{"compound": "HI* → H* + I* on Cl-precovered Rh(111) (7.0 Cl/nm²)", "system": "slab area 1.01 × 10⁻¹⁴ cm² per cell", "method": "harmonic transition-state theory on r2SCAN+rVV10//rev-vdW-DF2", "remark": "the same calculation in rev-vdW-DF2 missed its lab check on clean surfaces' barriers; an adsorbed state may be short-lived; the slab's lower magnetic state isn't used", "log10 of the forward rate constant in s⁻¹ (200 °C)": 11.0, "log10 of the forward rate constant in s⁻¹ (300 °C)": 11.4, "log10 of the forward rate constant in s⁻¹ (400 °C)": 11.7}
{"compound": "surface reaction TaBr5_ad → TaBr4_ad + Br_ad on Si-terminated TaSi2(10-12) in the presence of 7.9 coadsorbed Cl per nm²", "system": "slab area 1.53 × 10⁻¹⁴ cm² per cell", "method": "RPBE//rev-vdW-DF2", "remark": "the surface itself rearranges; the layer rearranges into a lower form than its reference; counts from the reactant's rearranged layer; the top may be too high, as its layer is in a higher form than the reactant's; may include a further rebuilding of the surface; the reactant is unbound in this method, so this means little", "activation barrier from the adsorbed reactant [eV]": 1.32}
{"compound": "α-cristobalite SiO2(101) with 4.9 single silanols per nm²", "system": "etch step (*O)3SiCl + HCl(g) + H2O(g) → (*O)2SiCl2 + *OH + H2O(g) (HCl breaking the Si-O back bond, with H2O as the proton's relay), 1.63 nm² cell", "method": "transition-state theory on rev-vdW-DF2//r2SCAN+rVV10", "remark": "r2SCAN+rVV10 missed its lab check on barriers; a higher saddle may lie on the way; a lower path may exist; a proton is already shared or passed in the adsorbed state", "log10 of the rate constant of crossing the barrier in s⁻¹ (from the adsorbed state, 25 °C)": -22.1, "log10 of the rate constant of crossing the barrier in s⁻¹ (from the adsorbed state, 250 °C)": -6.8, "log10 of the rate constant of crossing the barrier in s⁻¹ (from the adsorbed state, 600 °C)": 1.4}
{"compound": "Sc/Cl co-substituted polar orthorhombic Hf0.5Zr0.5O2, Sc at 6.25% of the cation sublattice and Cl at 3.12% of the anion sublattice", "system": "no applied stress, one SQS realization with cell contents Hf15Zr15Sc2O62Cl2", "method": "r2SCAN+rVV10", "density [g/cm³]": 7.936, "effective polar phonon frequency [cm-1]": 300}
{"compound": "α-aluminium oxide", "system": "Cl-on-O substitution complexed with a N-on-O substitution (Cl_O–N_O), charge +1, spin 1/2, about C1 symmetry, nucleus: Cl with 4 Al at 2.15 to 2.32 Å, part of the defect, 2.61 Å from the atom with the most spin", "method": "DD-PBE0 on HSE06 geometries", "quadrupole coupling eQVzz/h of ³⁵Cl [MHz]": 13.8, "net spin on the atom (in its Voronoi cell) [electrons]": 0.051}
{"compound": "interstitial hydrogen in amorphous indium tungsten zinc oxide (In:W:Zn = 3:1:2)", "system": "structure 1, 155 atoms per cell", "method": "HISS + transition-state theory with r2SCAN prefactors", "remark": "a learned potential made the glass; the activation energy is too high, to judge by measurements on In-Ga-Zn oxides", "log10 of the defect's diffusivity in cm²/s (charge +1, at 100 °C)": -16.2, "log10 of the defect's diffusivity in cm²/s (charge +1, at 200 °C)": -13.2, "log10 of the defect's diffusivity in cm²/s (charge +1, at 300 °C)": -11.3, "log10 of the defect's diffusivity in cm²/s (charge +1, at 400 °C)": -9.9}
{"compound": "one-electron reduction of [Ru(C2H6O7P2)(H2O)4]⁺ to [Ru(C2H6O7P2)(H2O)4] in aqueous solution", "system": "ligand, in any protonation state: 1-hydroxyethane-1,1-diphosphonate", "method": "ωB97M-V/SMD//B3LYP-D4 with 12 explicit outer waters", "remark": "the method's mean absolute error on like measurements is 0.19 V", "standard reduction potential vs SHE [V]": 0.16}
{"compound": "gaseous WO2(OH)2", "method": "ωB97X-D3(BJ)", "dipole moment [D]": 3.01}